Simulation summary

| formula | symmetry | theory | remark | me* [m0] |
|---|---|---|---|---|
| RbKO | F4̄3m | LAK | - | 0.38 |
| Ti₂Pt₂S₆TeSe | Cm | MS1 | - | 0.58 |
| SnHgS₂ | P3̄m1 | rSCAN | - | 0.33 |
| Rb4SeTe | R-3m | LDA | - | 0.29 |
| HfPb₂GeO₈ | Cmm2 | GGA-PBEsol | doubtful: the gap is so narrow that the bands may be inverted | 0.18 |
| SnPb3SSe3 | R3m | r²SCAN | doubtful | 0.14 |
| Ca2AlNbO6 | I4/m | r²SCAN | - | 1.35 |
| MgGa₂GeN₄ | I4̄2m | OFR2 | - | 0.18 |